Within rev-vdW-DF2, the band of the bend of CH bonded to two C and Hf (the 6th highest in wavenumber of 6 such; 3 modes per cell) at the reacting site before the step O-H* + (O)2Hf(C5H5)(NMe2)* → (O)3Hf(C5H5)* + HNMe2 (earlier: HfCp(NMe2)3 binds at O-H and loses NMe2 as HNMe2, then the grafted group loses NMe2 as HNMe2 to another O-H) on amorphous SiO2 slab bearing 4.1 OH per square nanometer of surface (1.5 nm² cell) (remark: not checked against measurements; one small patch, and a learned potential made the glass) is found to have an infrared band strength per cell for out-of-plane polarisation of 120 km/mol.